Computed values

We ran PBE0 on Rb2MgHgF6 [Fm-3m, No. 225] and found that its volume is 15.9 Å³/atom.
When Ta2Ni9Zn [P4/mmm, No. 123] is calculated with r2SCAN, the volume is 11.7 Å³/atom.